First-principles data

monoclinic Ni5Pt4 (110) surface (space group C2/m), 13.3 Å thick film; GGA-PBEsol; work function φ 5.29 eV
hexagonal GaCuZr (11-20) surface (space group P-6m2), 4.1 Å thick film; r²SCAN; work function φ 4.27 eV
hexagonal Pd2La2SiAs (11-20) surface (space group P-6m2), 4.3 Å thick film; optPBE-vdW; work function φ 3.85 eV
monoclinic Ga4Ag2Sc3 (110) surface (space group C2/m), 11.8 Å thick film; HISS; work function φ 3.62 eV
tetragonal CuIr2O6 (100) surface (space group P4_2/mnm), 4.5 Å thick film; SOGGA; work function φ 6.09 eV
monoclinic SnZn2Au8 (100) surface (space group C2/m), 7.1 Å thick film; vdW-DF-cx (remark: doubtful); work function φ 5.05 eV
tetragonal Zn2CuMgSe4 (100) surface (space group I-42m), 14.0 Å thick film; HSE; work function φ 5.75 eV
rhombohedral NiHfSi (10-11) surface (space group R-3m), 10.5 Å thick film; r2SCAN+rVV10; work function φ 4.09 eV
tetragonal ZnCaBa (110) surface (space group P4/nmm), 5.4 Å thick film; r2SCAN+SOC; work function φ 2.56 eV
monoclinic U2SbAsSe2 (010) surface (space group P2_1/m), 4.0 Å thick film; GGA-PBEsol; work function φ 4.41 eV
Sn6Co4Ca, (001) film, slab thickness of about 9 Å, surface indexed in the ordered cell; HSE12s (remark: doubtful: this k-mesh is coarse for a metal); work function φ 4.51 eV
La2Au4Ag3 (space group Fmmm), (001) surface, 7.2 Å film; r2SCAN+SOC; work function φ 3.74 eV
orthorhombic Zn5Pd6Y (010) surface (space group Cmmm), 18.5 Å thick film; GGA-PBEsol; work function φ 4.44 eV
TaNbWRu (space group F-43m), (110) surface, 4.5 Å film; r²SCAN; work function φ 4.42 eV
NbMnAs (space group P-62m), (10-10) surface, 16.7 Å film; HSE12s (remark: not the ground state; doubtful); work function φ 3.91 eV
monoclinic Sn4Pt3 (001) surface (space group C2/m), 16.2 Å thick film; HSE; work function φ 4.50 eV
Y4SiAs2Se (space group I-4m2), (100) surface, 11.5 Å film; LDA; work function φ 4.21 eV
tetragonal Ir2HfSc (110) surface (space group P4/mmm), 11.0 Å thick film; r²SCAN; work function φ 4.27 eV
MnCoPtGa, (110) film, about 8 Å thick, with Ir for the outermost Co; HSE; work function φ 4.69 eV
tetragonal TaLaGe (100) surface (space group P4/nmm), 8.1 Å thick film; r2SCAN+SOC; work function φ 3.21 eV
monoclinic AlIn2F6 (010) surface (space group C2/m), 10.8 Å thick film; HSE (remark: doubtful); work function φ 5.64 eV
rhombohedral CuCo3 (11-20) surface (space group R-3m), 7.4 Å thick film; HSE (remark: doubtful: the cells may be in different spin or electronic states, so their differences needn't come from the stated change); work function φ 4.36 eV
orthorhombic W3TiN4 (100) surface (space group Imm2), 4.3 Å thick film; HSE; work function φ 4.09 eV
monoclinic VWS4 (space group Cm), sheet, thickness 1 layer; LDA; work function φ 6.12 eV
AlCa2Sr, (110) film, slab thickness of about 8 Å, indexed in the ordered cell, Ca atoms nearest the surface replaced with La; GGA-PBEsol; work function φ 3.00 eV
tetragonal MnTa4 (110) surface (space group I4/m), 15.3 Å thick film; r²SCAN; work function φ 4.13 eV
tetragonal Cu2AgMg3 (110) surface (space group P4/mmm), 6.6 Å thick film; r2SCAN+SOC; work function φ 3.97 eV
SrPtIn (space group P213), (001) surface, 3.5 Å film; r2SCAN+SOC; work function φ 3.62 eV
tetragonal NiIr2O6 (100) surface (space group P4_2/mnm), 6.6 Å thick film; BEEF-vdW; work function φ 6.62 eV
ReWS4, I incorporated on the S sublattice (I(S)) (site 3 of 4) in a sheet, 1 out of 24; r2SCAN+SOC (remark: doubtful: a missing or small moment may come from starting with too little spin, or none); work function φ 5.63 eV
AgCuNiSn (space group Ama2), (010) surface, 13.4 Å film; HSE; work function φ 4.41 eV
trigonal Al5Ag (10-10) surface (space group P-3m1), 5.0 Å thick film; r2SCAN+SOC; work function φ 4.22 eV